At the hybrid DFT (HSE06) level, SrAgGa (No. 44) shows an average DOS within approximately ±0.2 eV of the Fermi level of 0.396 states/eV per atom. According to MS-PBEl, Nb<sub>2</sub>TiMo<sub>4</sub> (No. 160) has an average DOS within approximately ±0.2 eV of the Fermi level of 0.774 states/eV per atom. At the r²SCAN+SOC level, Ta<sub>2</sub>PtTi<sub>3</sub> (No. 166) shows an average DOS within approximately ±0.2 eV of the Fermi level of 0.567 states/eV per atom. According to DFT (r2SCAN), TiRu<sub>4</sub> (No. 87) has an average DOS within approximately ±0.2 eV of the Fermi level of 1.112 states/eV per atom, a ħω_p (directional average) of 5.271 eV, an intraband plasma energy for polarisation parallel to the basal plane of 5.012 eV, a c-axis unscreened plasma energy of 5.755 eV, a bulk resistivity × MFP, directional mean of 6.918 10⁻¹⁶ Ω m² and an in-plane ρλ product of 7.672 10⁻¹⁶ Ω m².